DFT results

Q: What does DD-PBE0 on HSE06 geometries give for B on Si's site next to B on Si's site in alpha-quartz SiO2 (space group P3221) (charge -1, spin 1/2, about C1 symmetry, nucleus: B with 4 O at 1.42 to 1.61 Å, part of the defect, 1.61 Å from the atom with the most spin)?
A: The isotropic ¹¹B hyperfine coupling constant is -14.7 MHz, the axial part b of the boron-11 hyperfine tensor (where A∥ = a + 2b) is 3.23 MHz, the ¹¹B quadrupolar coupling constant CQ is 1.44 MHz and the Voronoi atomic spin population ρ is -0.011 electrons.